First-principles data

[r2SCAN+rVV10] Cd₄BH₄I₇(202̄1) slab (P3m1, no. 156): surface energy = 0.21 J/m²
[r2SCAN+rVV10] MnVP(202̄1) slab (P6̄2m, no. 189): surface energy = 2.09 J/m²
[r2SCAN meta-GGA] AlAu(101) slab (P2₁/c, no. 14): surface energy = 0.99 J/m²
[r2SCAN+rVV10] RuMoV₂(111) slab (Fm3̄m, no. 225): surface energy = 3.72 J/m²
[r2SCAN meta-GGA] barium metatantalate(211) slab (Fm3̄m, no. 225): surface energy = 1.11 J/m²
[GGA-PBEsol] Hf₂NaN₃(0001) slab (P3̄m1, no. 164) (remark: may be polar): surface energy = 1.93 J/m²
[GGA-PBEsol] Pd₂₅Ti₅Te₈(001) slab (I4/m, no. 87): surface energy = 0.10 J/m²
[r2SCAN+rVV10] K2CdO2 (Pbcn), (021) surface: surface energy = 0.62 J/m²
[r2SCAN meta-GGA] Tc₂P(101) slab (Pnma, no. 62): surface energy = 2.02 J/m²
[r2SCAN meta-GGA] Zr₄GaN₃(101̄2) slab (P6₃/mmc, no. 194): surface energy = 2.06 J/m²
[r2SCAN+rVV10] HgAgZr₄Hf₂(210) slab (Pmmm, no. 47): surface energy = 2.07 J/m²
[r2SCAN meta-GGA] GaBeAgO₃(101̄1) slab (R3m, no. 160) (remark: may be polar): surface energy = 1.08 J/m²
[r2SCAN+rVV10] Ag₂Pt(021) slab (Cmcm, no. 63): surface energy = 1.54 J/m²
[r2SCAN meta-GGA] ZnPt₇Y₆(43̄1̄1) slab (R3̄, no. 148): surface energy = 1.18 J/m²
[r2SCAN meta-GGA] Ca2Hf7O16 (P-31m), (2-1-12) surface: surface energy = 1.01 J/m²
[r2SCAN meta-GGA] SrVTeO6 (P312), (20-21) surface (remark: may be polar): surface energy = 0.58 J/m²